Calculated properties

* ZnSnAs<sub>2</sub>(110)/BaS<sub>3</sub>(001): r2SCAN+rVV10 ideal work of separation (W<sub>sep</sub>) 0.66 J/m2, d<sub>min</sub> (film–substrate) 2.30 Å, interface dipole potential -0.03 eV
* ZrNi2Ga on AlGaN2(0001): r2SCAN γ<sub>int</sub> 0.90 J/m2
* MgIn/AlP(001) Schottky contact: r2SCAN γ<sub>int</sub> 0.43 J/m2
* film of TiAl(101) on Al-terminated LiAlO<sub>2</sub>(101): r2SCAN+rVV10 interface spacing 1.90 Å
* I4/mmm WSi2(110) on P41212 TeO2(110): r2SCAN+rVV10 with HSE06 band edges (remark: this method failed a lab check: a barrier's change between two metals on one substrate) electron Schottky barrier 2.07 eV, hole Schottky barrier 2.05 eV
* crystalline Zr<sub>3</sub>W gate electrode on amorphous Al<sub>2</sub>O<sub>3</sub>, interfacial oxygen 4.5 nm⁻²: r2SCAN with HSE06 band edges (remark: a learned potential made the glass; doubtful) hole Schottky barrier 4.851 eV
* Pnma Co2Si(001) on P42/mnm Bi2MgO6(101): r2SCAN+rVV10 (remark: this method failed a lab check: work of separation) ideal work of separation (W<sub>sep</sub>) 4.32 J/m2
* ScP/SiGe(110) Schottky contact: r2SCAN with HSE06 band edges (remark: this method failed its lab check) electron Schottky barrier 0.63 eV, hole Schottky barrier 0.41 eV